Zn on the Ni site at the (110) twin boundary in MnP-type NiSi, on a Ni site at a distance of 2.7 Å from the grain boundary plane, 1 solute atom per 0.68 nm² of boundary; r2SCAN (remark: not checked against measurements); segregation energy relative to a substitutional site in bulk NiSi (negative = favorable segregation) -0.13 eV